Simulation summary

crystal  system  method  remark  result
amorphous InGaZnO_x (In/Ga/Zn molar ratio 4/1/1)  In atom (bonded to 5 O at 2.06 to 2.20 Å), non-defective cell, melt-quench realization 7  HSE06 on r2SCAN geometries  such values missed their lab check, which had only other elements; a learned potential made the glass  ¹¹⁵In nuclear quadrupole coupling constant (C_Q) 379 MHz
amorphous In-Ga oxide (In:Ga = 2:1)  In atom (bonded to 5 O; to 6 O without the defect; 2.45 Å from the defect) at an O vacancy holding one H (charge +1; as H on metal; the missing O was bonded to 2 In and 1 Ga; nearest metals In at 1.9 Å, Ga at 2.0 Å, In at 2.5 Å, In at 3.4 Å and In at 3.4 Å)  r²SCAN  such values missed their lab check, which had only other elements; a learned potential made the glass  ¹¹⁵In nuclear quadrupole coupling constant (C_Q) 294 MHz; asymmetry parameter of the nuclear quadrupole interaction 0.81
non-crystalline In-Zn oxide of metal composition In:Zn = 1:1  In atom (bonded to 6 O; 3.80 Å from the defect) at an O vacancy (charge 0; the missing O was bonded to 2 In and 2 Zn; nearest metals In at 1.7 Å, In at 2.0 Å, Zn at 2.1 Å, Zn at 2.5 Å and In at 3.6 Å)  HSE06 on r2SCAN geometries  such values missed their lab check, which had only other elements; a learned potential made the glass  ¹¹⁵In nuclear quadrupole coupling constant (C_Q) -199 MHz
amorphous In2O3  In atom (bonded to 5 O; 3.51 Å from the defect) at interstitial H (charge -1; as H on metal; nearest metals In at 1.9 Å, In at 2.1 Å, In at 2.9 Å, In at 3.3 Å and In at 3.4 Å)  HSE06 on r2SCAN geometries  such values missed their lab check, which had only other elements; a learned potential made the glass; usually not the lowest form at this charge; the sign means little, as η is near 1  ¹¹⁵In nuclear quadrupole coupling constant (C_Q) 151 MHz
amorphous In-Ga oxide (In:Ga = 1:1)  In atom (bonded to 4 O; to 5 O without the defect; 2.44 Å from the defect) at an O vacancy (charge 0; the missing O was bonded to 3 In and 1 Ga; nearest metals In at 1.6 Å, In at 2.0 Å, Ga at 2.4 Å, In at 2.4 Å and In at 3.7 Å)  LAK on r2SCAN geometries  such values missed their lab check, which had only other elements; a learned potential made the glass  ¹¹⁵In nuclear quadrupole coupling constant (C_Q) 180 MHz
amorphous InGaZnO_x (In/Ga/Zn molar ratio 1/1/2)  In atom (bonded to 6 O; 3.54 Å from the defect) at interstitial H (charge -1; as H on metal; nearest metals Zn at 1.6 Å, Ga at 1.7 Å, Ga at 3.5 Å, In at 3.5 Å and In at 3.6 Å)  LAK on r2SCAN geometries  such values missed their lab check, which had only other elements; a learned potential made the glass; usually not the lowest form at this charge  ¹¹⁵In nuclear quadrupole coupling constant (C_Q) 256 MHz
non-crystalline In-Zn oxide of metal composition In:Zn = 1:2  In atom (bonded to 6 O; 3.61 Å from the defect) at an O vacancy with two H 4.1 and 4.2 Å away (charge 0; as two H on metals; the missing O was bonded to 4 In; the metals nearest to the vacant site are In at 2.3 Å, In at 2.6 Å, In at 2.6 Å, In at 2.8 Å and Zn at 3.0 Å)  LAK on r2SCAN geometries  such values missed their lab check, which had only other elements; a learned potential made the glass  ¹¹⁵In nuclear quadrupole coupling constant (C_Q) -222 MHz
amorphous In-Zn oxide (In:Zn = 2:1)  In atom (bonded to 6 O; 3.94 Å from the defect) at an O vacancy (charge +2; the missing O was bonded to 2 In and 1 Zn; nearest metals Zn at 1.5 Å, In at 2.1 Å, Zn at 2.7 Å, In at 2.9 Å and Zn at 3.1 Å)  LAK on r2SCAN geometries  such values missed their lab check, which had only other elements; a learned potential made the glass  ¹¹⁵In nuclear quadrupole coupling constant (C_Q) 335 MHz
amorphous InGaZnO_x (In/Ga/Zn molar ratio 5/1/6)  In atom (bonded to 6 O at 2.13 to 2.36 Å), non-defective cell, melt-quench realization 7  r²SCAN  such values missed their lab check, which had only other elements; a learned potential made the glass  ¹¹⁵In nuclear quadrupole coupling constant (C_Q) 220 MHz; asymmetry parameter of the nuclear quadrupole interaction 0.75
amorphous InGaZnO_x (In/Ga/Zn molar ratio 5/1/3)  In atom (bonded to 5 O; 2.48 Å from the defect) at interstitial H (charge -1; as a hydroxyl; nearest metals Zn at 2.3 Å, Zn at 2.4 Å, In at 2.5 Å, Zn at 2.7 Å and Ga at 2.8 Å)  LAK on r2SCAN geometries  such values missed their lab check, which had only other elements; a learned potential made the glass; the structure isn't a minimum in HSE06; it may ionize in a larger cell; metals trap two of the electrons, and in HSE06 such forms are almost never as stable as charge +1; includes a lasting rearrangement of the glass  ¹¹⁵In nuclear quadrupole coupling constant (C_Q) -213 MHz
amorphous InGaZnO_x (In/Ga/Zn molar ratio 3/2/1)  In atom (bonded to 4 O at 2.04 to 2.08 Å), non-defective cell, melt-quench realization 7  r²SCAN  such values missed their lab check, which had only other elements; a learned potential made the glass  ¹¹⁵In nuclear quadrupole coupling constant (C_Q) -154 MHz; asymmetry parameter of the nuclear quadrupole interaction 0.18
amorphous In-Ga-Zn oxide (In:Ga:Zn = 2:1:2)  In atom (bonded to 5 O; to 4 O without the defect; 2.66 Å from the defect) at interstitial H (charge -1; as a hydroxyl; nearest metals Zn at 2.5 Å, In at 2.7 Å, In at 2.8 Å, In at 3.0 Å and Zn at 3.1 Å)  r²SCAN  such values missed their lab check, which had only other elements; a learned potential made the glass; metals trap two of the electrons, and in HSE06 such forms are almost never as stable as charge +1; includes a lasting rearrangement of the glass  ¹¹⁵In nuclear quadrupole coupling constant (C_Q) 209 MHz; asymmetry parameter of the nuclear quadrupole interaction 0.52
amorphous In-Ga-Zn oxide (In:Ga:Zn = 2:1:3)  In atom (bonded to 6 O at 2.12 to 2.59 Å), defect-free, quenched sample 5  r²SCAN  such values missed their lab check, which had only other elements; a learned potential made the glass; the sign means little, as η is near 1  ¹¹⁵In nuclear quadrupole coupling constant (C_Q) -183 MHz; asymmetry parameter of the nuclear quadrupole interaction 0.92
non-crystalline In-Ga oxide of metal composition In:Ga = 1:2  In atom (bonded to 5 O at 2.10 to 2.22 Å), non-defective cell, melt-quench realization 5  r²SCAN  such values missed their lab check, which had only other elements; a learned potential made the glass  ¹¹⁵In nuclear quadrupole coupling constant (C_Q) 193 MHz; asymmetry parameter of the nuclear quadrupole interaction 0.33
amorphous InGaZnO_x (In/Ga/Zn molar ratio 3/1/1)  In atom (with a share of the trapped electrons; neighbours O at 2.21, 2.23, 2.29 and 2.42 Å; nearest metal In at 3.22 Å; 1.77 Å from the defect) at an O vacancy (charge 0; the missing O was bonded to 4 In; nearest metals In at 1.8 Å, In at 2.1 Å, In at 2.4 Å, In at 2.6 Å and In at 3.8 Å)  HSE06 on r2SCAN geometries  such values missed their lab check, which had only other elements; a learned potential made the glass  ¹¹⁵In nuclear quadrupole coupling constant (C_Q) 244 MHz; asymmetry parameter of the nuclear quadrupole interaction 0.27
amorphous InGaZnO_x (In/Ga/Zn molar ratio 2/3/1)  In atom (bonded to 6 O; to 5 O without the defect; 3.12 Å from the defect) at interstitial H (charge -1; as a hydroxyl; nearest metals Ga at 2.3 Å, Zn at 2.5 Å, In at 2.6 Å, Ga at 3.1 Å and In at 3.1 Å)  r²SCAN  such values missed their lab check, which had only other elements; a learned potential made the glass; metals trap two of the electrons, and in HSE06 such forms are almost never as stable as charge +1; includes a lasting rearrangement of the glass; the sign means little, as η is near 1  ¹¹⁵In nuclear quadrupole coupling constant (C_Q) 183 MHz; asymmetry parameter of the nuclear quadrupole interaction 0.91